- OH-terminated α-cristobalite SiO<sub>2</sub>(101) with 4.9 OH nm⁻² as single silanols, reaction O-SiH(NMe2)2* + MeOH → O-SiH(NMe2)(OMe)* + HNMe2 (co-reactant's ligand exchange; following O-H* + SiH(NMe2)3 → O-SiH(NMe2)2* + HNMe2; the grafted Si is bonded to one O of the surface), 1.63 nm² surface cell: r2SCAN+rVV10 final-state Si–O bond length (new bond) 1.67 angstrom, final-state H–O bond length (new bond) 0.97 angstrom